First-principles data

tetragonal LaIr3PtBe4 (P4/nmm, tetragonal) was studied in r²SCAN, where its formation energy from the elements equals -0.66 eV atom⁻¹.
Cr2V3Se6 (R3) was studied in r²SCAN, where its formation energy from the elements equals -0.95 eV atom⁻¹.
SrAgAs (P63/mmc) was studied in GGA-PBE, where its formation energy from the elements equals -0.80 eV atom⁻¹.
Within r²SCAN+U, tetragonal K2NaMnF6 (I4/mmm, tetragonal) is found to have a formation energy from the elements of -3.02 eV atom⁻¹.